First-principles data

Task: estimate the HSE06 result for Ba2SrHfTi2O9 in Cmmm, orthorhombic (remark: doubtful: it includes the strain energy of another functional's geometry).
Answer: energy of mixing from Ba2SrTi3O9 and Ba2SrHf3O9 in the Cmmm structure 9.126 meV/atom